α-cristobalite SiO2(101) surface with 4.9 single silanol groups per nm², adsorbed product of the step O-H* + WF6 → O-WF5* + HF, surface coverage 0.61 nm⁻² | r2SCAN on r2SCAN+rVV10 geometries (remark: the product may have lower forms) | adsorbate-induced vacuum level shift relative to the adsorbate-free surface: 0.22 eV
low-density amorphous InGaZnO4 (5.24 g/cm³), Ga atom (neighbours O at 1.80, 1.81, 1.87 and 1.94 Å; nearest metal Zn at 2.84 Å), quenched sample no. 1, free of defects | HSE06 ΔSCF on r2SCAN geometries (remark: not checked against measurements; a learned potential made the glass) | Ga 2p BE shift vs. mean Ga BE of the defect-free film: 0.23 eV
Ru(0001)-adsorbed Ru(CH2C(CH)CH2)(CO)3 | r2SCAN+rVV10//rev-vdW-DF2 (remark: the same calculation in rev-vdW-DF2 missed its lab check; a ligand is bound by another atom than usual) | ΔE_form (ref. Ru(s), CH4(g), H2O(g), H2(g)): 7.27 eV
non-crystalline Al2O3 with 7.2 surface OH groups per square nanometer, reaction [C6H5S]* + MoO2Cl2 → Cl* + [C6H5S]MoO2Cl at a full inhibitor layer of benzenethiol (bound by PhSH + OH* → C6H5S* + H2O; 2.7 per nm²), less one molecule per cell,, 1.11 nm² surface unit cell | optB88-vdW//r2SCAN+rVV10 (remark: not checked against measurements; from a constrained structure, not a true saddle; one patch of a glass that a learned potential made; the slab has a lower form; the true top may be higher) | ΔE‡ relative to the separated reactants: -0.68 eV | reaction barrier from the adsorbed state: 0.76 eV
otherwise hydrogen-terminated Si(110) surface, band of the Ge-Si stretch of SiH2 bonded to Cl and Ge (mixed with the motion of the slab's own bonds; one mode per cell) at the reacting site after the step SiH2Cl2(g) → SiH2Cl* + Cl* (at two bonded surface atoms (bare Ge and bare Ge)), 1.3 nm² supercell | rev-vdW-DF2 (remark: the product may have lower forms) | bond length averaged over the stretching bonds: 2.408 Å
freestanding (111)-oriented monoclinic HfO2 (P21/c) thin film with a thickness of 5 cation layers, double-sided H2O adsorption, 3 per side per 49 Å² cell | r2SCAN+rVV10 (remark: not checked against measurements) | cation Bader charge averaged over cation layer 1 on both sides (layer 1 = outermost): 2.66 e | cation Bader charge averaged over cation layer 2 on both sides (layer 1 = outermost): 2.65 e | cation Bader charge averaged over cation layer 3 on both sides (layer 1 = outermost): 2.65 e